formula & space group & case & theory & remark & result \\
\hline
amorphous Sc0.7Sr0.3O1.35 on GaN & - & - & r2SCAN with hybrid band edges & a learned potential made the glass; this method missed its lab check & valence-band offset (GaN minus Sc$_{0.7}$Sr$_{0.3}$O$_{1.35}$) 0.946 eV \\
SrPdZnGa2 & I-4m2 & - & r²SCAN & - & elastic constant C$_{12}$ 22.1 GPa; elastic constant C$_{44}$ 13.7 GPa \\
double perovskite Ba$_2$TmNbO$_6$ & - & substitutional magnesium on the thulium site, in the growth that favours it most & r2SCAN with HSE06 band edges & further charges may be stable & defect formation energy at the valence band maximum (q = +1) 0.43 eV; defect formation energy at the valence band maximum (q = 0) 1.13 eV; defect formation energy at the valence band maximum (q = -1) 1.93 eV \\
molybdenum trioxide & Pna2$_1$ & substitutional tantalum on the molybdenum site & r2SCAN with HSE06 band edges & - & no. of unpaired electrons for defect charge +3 2 \\